PBEsol predicts that Hf3TiO8 (Immm) has an energy of formation of -3.52 eV/atom.